DFT results

Q: What does r2SCAN give for an In atom (bonded to 4 O; 3.33 Å from the defect) at an O vacancy holding one H (charge +1; as H on metal; the missing O was bonded to 2 Ga and 1 Zn; nearest metals Ga at 1.8 Å, Zn at 2.0 Å, Ga at 2.8 Å, Zn at 3.2 Å and In at 3.3 Å) in amorphous-phase InGaZnO4 (remark: not checked against measurements; a learned potential made the glass; without the cell's charged background, about 0.2 eV higher per unit of positive charge; with the core hole its sign may differ)?
A: The In 1s BE shift (initial state only) vs. mean In BE of the defect-free film is 0.21 eV and the initial-state ΔBE(In 1s) vs. the same atom without the defect is 0.12 eV.

Task: estimate the ωB97M-V//PBE0-D3(BJ) result for the gas-phase reaction AlBr2Cl → AlBr2 + Cl (remark: not checked against measurements).
Answer: reaction enthalpy at 298 K 480.8 kJ/mol